compound; symmetry; theory; remark; maximum zone-center phonon frequency (no LO-TO splitting) [cm⁻¹]
rhombohedral CsTaH6; R-3; PET-MAD-S 1.6 (machine-learned potential); "doubtful; without LO-TO splitting"; 1910